First-principles data

ordered Rb0.5Na2.5As (010) (space group No. 71) (thickness t = 8.9 Å) was studied in HSE06 hybrid DFT, where its theoretical band gap equals 0.70 eV.
KSrCaBiO5 (space group Imm2) was studied in HSE06 hybrid DFT, where its theoretical band gap equals 2.95 eV.
Within HSE06 hybrid DFT, Rb2TeO2F4 (110) (space group No. 12) (thickness t = 15.6 Å) is found to have a theoretical band gap of 5.21 eV.
Cs2IrFCl5 (100) (space group No. 107) (thickness t = 14.2 Å) was studied in HSE06 hybrid DFT, where its theoretical band gap equals 1.19 eV.
Pd2AgSb (110) (space group No. 225) (thickness t = 6.8 Å) was studied in r2SCAN meta-GGA, where its theoretical band gap equals 0.00 eV.
A film with its surfaces parallel to the (11-20) planes of BaYZn2Ge2 (slab thickness of about 8 Å, surface indexed in the ordered cell) was studied in DFT-LDA, where its theoretical band gap equals 0.00 eV.
Within r2SCAN meta-GGA, Y8Cu3Au3Zn2 (space group No. 139) is found to have a theoretical band gap of 0.00 eV.
The (110) surface of AgCu6 (space group Immm) (10.5 Å film) was studied in HSE06 hybrid DFT, where its theoretical band gap equals 0.00 eV.
Within GGA-PBEsol, ordered FrBr0.8I0.2 (100) (space group No. 71) (thickness t = 10.5 Å) is found to have a theoretical band gap of 3.24 eV.
A 2D slab of HfTiSnS6 (space group No. 8) (1-layer slab) was studied in HSE06+D3(BJ), where its theoretical band gap equals 1.60 eV.
Within HSE06 hybrid DFT, a film with its surfaces parallel to the (10-10) planes of MgNi2In (slab thickness of about 11 Å, indexed in the ordered cell, In atoms nearest the surface replaced with Al) is found to have a theoretical band gap of 0.00 eV.
Within r2SCAN meta-GGA, InSb-I (remark: doubtful: the gap is so narrow that the bands may be crossed or inverted) is found to have a theoretical band gap of 0.02 eV. In the lab, it shows a band gap of 0.17 eV (sphalerite, 300 K, direct).
Co2Pd2Ni (space group No. 160) was studied in HSE06 hybrid DFT, where its theoretical band gap equals 0.00 eV.
Within r2SCAN+D3(BJ)-ATM, YRh2Zn2 (100) (space group No. 127) (thickness t = 10.8 Å) is found to have a theoretical band gap of 0.00 eV.
Within GGA-PBEsol, Ag3In (space group No. 139) is found to have a theoretical band gap of 0.00 eV.
Within GGA-PBEsol, Rb4Al3In3 (space group Imm2) is found to have a theoretical band gap of 0.00 eV.